Computed values

Calculations on AgCuScSi (F-43m, No. 216) with DFT-HSE06 (remark: without LO-TO splitting) yield a top zone-centre optical mode of 247 1/cm.
Calculations on Li2HgI4 (P-42m) with DFT (LDA) (remark: without LO-TO splitting) yield a top zone-centre optical mode of 338 1/cm.
Calculations on MgZnCd2Te4 (Cm) (-3% biaxial strain in the (010) plane) with DFT-r2SCAN (remark: without LO-TO splitting) yield a top zone-centre optical mode of 269 1/cm.
Calculations on Bi₃GaO (Pm-3m, No. 221) with MACE-MPA-0 (machine-learned potential) (remark: without LO-TO splitting) yield a top zone-centre optical mode of 156 1/cm.
With r2SCAN+rVV10, we obtain for SnTe₄Ti (P3m1, No. 156) (under biaxial strain of -1.5% in the (0001) plane) (remark: without LO-TO splitting) a top zone-centre optical mode of 244 1/cm.
Calculations on L12 Ni₃Sn (under biaxial strain of +1.5% in the (001) plane) with DFT-HSE06 (remark: without LO-TO splitting) yield a top zone-centre optical mode of 254 1/cm.
With HISS, we obtain for Al₃Hf (Pm-3m, No. 221) (pressurized to 12 GPa) (remark: without LO-TO splitting) a top zone-centre optical mode of 378 1/cm.
With PET-OMat-S (machine-learned potential), we obtain for Sc2LaSi6 (P6/mmm) (remark: without LO-TO splitting) a top zone-centre optical mode of 468 1/cm.